Crystal  Space group  System  Method  Ionization potential [eV]  measured
barium tin oxide BaSnO<sub>3</sub>  R-3, No. 148  (11-20)-oriented surface, 8.5 Å film  PBEsol  5.6  BaSnO3 (Pm-3m): ionisation energy 7.01 eV
La<sub>2</sub>Zr<sub>2</sub>O<sub>5</sub>Te<sub>2</sub>  I4/mmm, No. 139  (101)-oriented surface, 12.2 Å film  r2SCAN  3.4  -
gallium aluminum phosphide Ga<sub>2</sub>AlP<sub>3</sub>  Cc, No. 9  (010)-oriented surface, 5.8 Å film  TASK  5.7  -
ordered In<sub>0.8</sub>Al<sub>0.2</sub>N  Cm, No. 8  (010)-oriented surface, 5.1 Å film  HISS  5.9  -